{"compound": "Rb2TiF6", "space_group": "Fm-3m", "system": "on the lattice of Cs2TiF6", "method": "HSE", "calculated Eg^dir [eV]": 7.322, "median photon energy of the optical transitions [eV]": 15.54}
{"compound": "Ni₂AuCu₃", "space_group": "P4/mmm", "method": "optPBE-vdW", "remark": "doubtful: the average over energy may be far from the value at the Fermi level itself, and can even change the other way", "N(E) within ~0.2 eV of EF [states/eV per atom]": 0.702}